[DFT (r2SCAN)] rhombohedral lanthanum iridium iodide La2IrI2 (R-3m): density = 6.65 g/cm³, cohesive energy = 4.79 eV/atom, states at Fermi level = 0.32 per eV per atom
[DFT (r2SCAN)] orthorhombic Co-Pd-Pt compound Co2Pd2Pt (Cmcm): magnetic moment = 1.05 μB per atom
[DFT (r2SCAN)] orthorhombic lanthanum tin oxide La2SnO (Pnma), (210)-oriented surface: adsorption energy of whole NH3 in r2SCAN = -0.94 eV
[hybrid DFT (HSE06)] monoclinic rubidium yttrium tin oxide RbYSn2O6 (P2_1/c): calculated band gap = 2.90 eV
[hybrid DFT (HSE06)] tetragonal CsBa3HfTa2O9(BO3) (P4bm): calculated least direct gap = 3.05 eV
[r2SCAN+rVV10] monoclinic ZnSb2F8 (C2/m): magnetic moment = 0.00 μB per atom
[DFT (r2SCAN)] triclinic silver vanadium fluoride AgV2F7 (P-1): volume = 14.7 Å³ per atom
[DFT (r2SCAN)] monoclinic CuGaAlO2(PO4) (Cc), (11-1)-oriented surface: surface energy = 0.80 J/m²
[DFT (r2SCAN)] monoclinic InTa8B2Te8 (Cm): shear modulus = 15 GPa, Young's modulus = 37 GPa
[DFT (r2SCAN)] LaBO3 (R-3c): shear modulus = 34 GPa, Young's modulus = 94 GPa
[DFT (r2SCAN)] ScHf8TiN12 (C2/m): magnetic moment = 0.00 μB per atom
[hybrid DFT (HSE06)] cubic IrPS (P2_13): volume = 14.9 Å³ per atom